Computed values

With HISS, we obtain for a near-interface O vacancy with incorporated NH in model 2 of the a-SiO2/a-InGaZnO4 stack (1.7 Å into the amorphous SiO2 from interface 1) (remark: one site in one model; shallow levels aren't counted; the passivant doesn't stay bonded at the defect; includes a wider rearrangement of the stack) a lowest-formation-energy charge state with the Fermi level at the valence band edge of amorphous InGaZnO4 of 3 e and a stable charge state at the CBM of amorphous InGaZnO4 of 0.00 e.